DFT results

- FeS [P4/nmm]: DFT-LDA density of states within about 0.2 eV of the Fermi level 0.503 states/eV per atom, mean Fermi velocity 3.240 10⁵ m/s
- HfCo6Ge6 [P6/mmm]: DFT-LDA density of states within about 0.4 eV of the Fermi level 0.685 states/eV per atom
- ZnSe [R3m]: PBE+D4 mean electron effective mass 0.10 m_e; vs measured: ZnSe (F-43m): electron mass = 0.16 m_e (zone-centre band edge, estimated for 0 K)
- gallium phosphide [R-3m], ε_biax = -0.75% in the (0001) plane: WC calculated smallest direct gap 1.230 eV; vs measured: unstrained GaP (F-43m): smallest direct gap = 2.89 eV